orthorhombic ordered In0.4Al0.6P0.4As0.6 (Imm2, #44), (100) face, 8.1-Å-thick slab by DFT-HSE06 => calculated minimum direct band gap 2.080 eV